| Formula | Case | Method | Remark | Result |
|---|---|---|---|---|
| AA-stacked bilayer WSe2 (parallel, AbA AbA) | under +4% biaxial strain, stacking listed bottom to top, anions in uppercase | r2SCAN+rVV10 | not checked against measurements | relative energy with respect to AbA BcB stacking 79.80 meV per unit cell; spacing of the atomic planes bounding the van der Waals gap 3.892 angstrom |
| a parallel bilayer of MoSe2 in AbA AbA stacking | sites lettered from the bottom, anions in capitals | LDA | not checked against measurements | relative energy with respect to AbA BcB stacking 74.53 meV per unit cell; spacing of the atomic planes bounding the van der Waals gap 3.804 angstrom |
| parallel bilayer of MoS2 with its upper layer shifted 1/6 of the cell's long diagonal from AbA AbA stacking | sites lettered from the bottom, anions in capitals, AbA BcB is at 1/3 | r2SCAN+rVV10 | not checked against measurements | relative energy with respect to AbA BcB stacking 43.19 meV per unit cell; spacing of the atomic planes bounding the van der Waals gap 3.458 angstrom; potential step ΔV (upper minus lower vacuum) -8.7 mV |
| bilayer of WSSe (S-W-Se from the bottom) on MoSSe (Se-Mo-S from the bottom) midway between AbA BcB and AbA CaC stacking | stacking written from the bottom layer up, anion sites capitalized, lattice mismatch fully accommodated by strain | rev-vdW-DF2 | not checked against measurements; sensitive to the choice of valence shells | relative energy with respect to AbA BcB stacking 16.61 meV per unit cell; spacing of the atomic planes bounding the van der Waals gap 3.109 angstrom |
| parallel bilayer of H-MoTe2 in AbA AbA stacking | stacking sequence read from the bottom up, capital letters denote anions | LDA | not checked against measurements | relative energy with respect to AbA BcB stacking 89.52 meV per unit cell; spacing of the atomic planes bounding the van der Waals gap 4.206 angstrom |